- clean ruthenium (0001) versus OH-terminated amorphous SiO₂ (4.1 OH/nm²), initial uptake of tricarbonyl(trimethylenemethane)ruthenium after the inhibitor 2,2,6,6-tetramethyl-3,5-heptanedione (enol) (100 Pa; a full layer wherever it stays), under 10 Pa of precursor: transition-state theory on r2SCAN+rVV10 (no better than guessing on published processes) (remark: this method missed its lab check on sticking probabilities; first steps on ideal surfaces, not a film's selectivity; one patch of a glass that a learned potential made; the reference surface relaxed to a lower form; the slab has a lower form; this approach missed its lab check on selectivity; uptake on Ru(0001) is rough; uptake on SiO2 is rough) orders of magnitude by which uptake on Ru(0001) is faster than on SiO₂ at 150 °C -16.7